* BaSr8Ca4 [I4/m], (100) surface, 7.4 Å film: optB88-vdW (remark: doubtful: it includes the strain energy of another functional's geometry) surface energy per unit area 0.47 J/m2
* TiCu2Al [P2/m], neutral titanium vacancy (V_{Ti}), pure-element reservoirs, 36-atom supercell: r2SCAN+rVV10 (remark: doubtful: it includes the strain energy of another functional's geometry) formation enthalpy 1.12 eV
* HfTi3Cr2Ir2 [I4mm]: DFT-PBEsol transverse elastic wave velocity in the polycrystal 2.776 km s⁻¹, θ_D^el 379.0 K
* La2Pd6Al(0001) surface [R-3m], 17.4 Å slab: DFT (r2SCAN) mean nearest-neighbour distance 2.587 Å, z_max − z_min of the slab's atomic positions 15.17 Å, separation of the closest pair of atoms 2.463 Å
* LaScNi2Sn2 [P-3m1], arsenic substituting for tin (As_{Sn}), x_As = 25%: hybrid DFT (HSE06) DOS near E_F (about ±0.4 eV) 0.379 states/eV per atom
* SmSF(100) surface [P4/nmm], 3.9 Å slab: DFT (r2SCAN) surface energy per unit area 0.44 J/m2
* CaCuAs [P31m]: r2SCANh calculated largest energy gap near the Fermi level 0.241 eV, calculated E_gap (HOMO-LUMO) 0.241 eV
* Cu4ZnAl3 [Pmma], tin substituting for aluminum (Sn_{Al}) (site 1 of 3), 1 out of 12: DFT (r2SCAN) lattice constant a 8.504 Å, lattice parameter b 5.506 Å, c lattice constant 4.484 Å, avg. dopant–NN distance (12 neighbors) 2.732 Å, per-atom volume change ΔV/V_0 2.480 %